Calculated properties

formula & space group & case & theory & remark & result \\
\hline
transition state of the gas-phase ligand exchange Ir(hfac)(CO)2 + BH3 → IrH(CO)2 + BH2OC(CF3)(CHC(CF3)(O)) & - & singlet path, step 1 of 2; hfac: hexafluoroacetylacetonate & ωB97X-D3(BJ) & - & r_B–O (bond formed during the reaction) 1.78 Å; MBO(B–O) for the bond formed during the reaction 0.38 \\
ordered In₀.₂₅Al₀.₇₅As & P-43m & Ir_In defect, ordered alloy & G₀W₀@r²SCAN + r²SCAN relaxation energies & spin-orbit coupling matters here, and is left out; less sure for a partly filled d or f shell; not converged with the cell's size; not checked against measurements & double donor level (+2/+1) above Ev 0.33 eV \\
a shorted capacitor of polar (Pca21) Hf0.5Zr0.5O2 (001) between RuAl(110) electrodes & - & 8 cation planes thick, ordered alloy, CsCl-type RuAl strained to fit the film, abrupt single-domain model, polarization counted from cubic fluorite, with 1/2 N added for each outermost cation at its top interface, polarized toward the top interface & spin-polarized r²SCAN+rVV10 on geometries relaxed without spin & not checked against measurements; includes any change in the interface's reconstruction & ΔE(stoichiometric → N-rich interface), with N taken from N₂ at 0 K, uncorrected -1.42 eV per N added \\
CH_Se substitutional complex in monolayer 1T-SnSe₂ without substrate & - & - & r²SCAN+rVV10 & one charge is never the lowest in HSE06 (negative U); such values missed their lab check & donor level (+1/0) above Ev 0.52 eV; donor level (+1/0) below Ec 0.59 eV; ε(+1/0) − E_vac -5.82 eV; acceptor level (0/-1) above Ev 0.40 eV; acceptor level (0/-1) below Ec 0.71 eV; ε(0/-1) − E_vac -5.94 eV \\
wurtzite AlN & P6₃mc & (C_N–Ga_Al) defect complex, charge +1, spin 1, about C1 symmetry, nucleus: Al with 3 N at 1.85 Å and 1 C at 2.15 Å, 2.15 Å from the atom with the most spin & HSE06 hybrid DFT & - & ²⁷Al CQ 18.3 MHz; nuclear quadrupole coupling asymmetry η 0.03; net spin within the atom's Voronoi cell 0.072 electrons; s-orbital spin population in the atom's PAW sphere -0.002 electrons; p contribution to the site's PAW-sphere spin magnetisation 0.027 electrons; atomic d spin population ρd (PAW sphere) 0.018 electrons \\
aqueous [Cu(C₁₀H₁₂N₂O₈)(OH)]³⁻ ion & - & distorted octahedral, doublet, ligand bound by 2 amine N and 3 carboxyl O; ligand, in any protonation state: ethylenediaminetetraacetate & B3LYP-D4/C-PCM with no outer waters & - & shortest Cu–O(carboxyl) bond length 2.038 Å; longest Cu–O coordination bond length to a carboxyl donor atom 2.411 Å; shortest amine N–Cu bond 2.100 Å; longest bond length from Cu to the ligand's amine N 2.427 Å; Cu–OH distance 1.934 Å \\
gaseous InH(NH2) & - & name: amidohydridoindium & binary-encounter-Bethe (BEB) theory on G0W0 levels//ωB97X-D3(BJ) & not checked against measurements & total ionization cross section at an incident electron energy of 8 eV 0.0283 Å²; total ionization cross section at an incident electron energy of 10 eV 0.435 Å²; total ionization cross section at an incident electron energy of 12 eV 1.08 Å²; total ionization cross section at an incident electron energy of 15 eV 2.14 Å²; total ionization cross section at an incident electron energy of 20 eV 3.79 Å²; total ionization cross section at an incident electron energy of 30 eV 5.93 Å² \\
the reaction cyclo[CCH(O)CH2CH2CCHCHCH2]* + O* → cyclo[CCH(O)CH2CH2CCHCHCH]* + OH* on Rh(100) & - & - & rev-vdW-DF2 & - & stretched C-H bond length in the TS geometry (bond breaking) 1.45 Å; forming H-O bond distance at the TS 1.19 Å; abs(ν_imag) at the TS, rigid slab 1410 cm⁻¹; net Bader charge of the adsorbate at the transition state -1.36 e; zero-point energy correction to the forward activation energy -0.13 eV \\
low-density amorphous InGaZnO₄ (5.53 g/cm³) & - & Zn atom (bonded to 4 O; 3.34 Å from the defect) at interstitial H (charge -1; as H on metal; nearest metals Ga at 1.5 Å, Ga at 2.7 Å, Ga at 2.8 Å, Ga at 3.2 Å and Zn at 3.3 Å) & r2SCAN meta-GGA & not checked against measurements; a learned potential made the glass; usually not the lowest form at this charge; includes a lasting rearrangement of the glass; without the cell's charged background, about 0.2 eV higher per unit of positive charge; with the core hole its sign may differ & initial-state Zn 1s core-level shift (CLS) from the mean Zn binding energy in the defect-free film 0.10 eV; initial-state ΔBE(Zn 1s) vs. the same atom without the defect 0.08 eV \\
SiCl₄* ⟶ SiCl₃* + Cl* on a 4.4 nm⁻² Cl-precovered, Si-terminated Mo₃Si(110) surface & - & simulation cell of 1.35 nm² in the surface plane & r²SCAN+rVV10//rev-vdW-DF2 & not checked against measurements & ΔE of reaction with adsorbates at infinite separation -1.24 eV \\
amorphous Ga₂O₃ & - & Ga atom (bonded to 5 O; 3.44 Å from the defect) at an O vacancy holding one H (charge -1; as H on metal; the missing O was bonded to 3 Ga; nearest metals Ga at 1.6 Å, Ga at 1.9 Å, Ga at 2.1 Å, Ga at 3.2 Å and Ga at 3.4 Å) & HSE06 on r²SCAN geometries & such values missed their lab check; a learned potential made the glass; metals trap two of the electrons & NQCC C_Q for Ga-71 -19.2 MHz \\
fluorinated monoclinic HfO₂(001) with 7.6 × 10¹⁴ bridging F atoms/cm² & - & C atom (bonded to 2 O) of intact adsorbed CO2, surface coverage 0.95 nm⁻² & HSE06 ΔSCF on r²SCAN+rVV10 geometries & its lab check passed, but had no case like this; one of several forms of this termination; the surface is metastable, as it has a lower form; less sure, as electrons probably drifted into a level that the hole pulls down & binding energy Eb of the carbon 1s level with respect to the vacuum level of the surface without adsorbates (calibrated to one measured line) 297.62 eV \\